Simulation summary

## SrMg2PtPb (I4mm)
HSE results
remark: without LO-TO splitting
maximum zone-center phonon frequency (no LO-TO splitting): 253 cm^-1